Computed values

r2SCAN+U gives Ra2MnNbO6 (space group #139) a first-neighbor distance r(Mn–O) of 1.96 Å, a first-neighbor distance r(Nb–O) of 1.96 Å and a first-neighbor distance r(Ra–O) of 2.83 Å.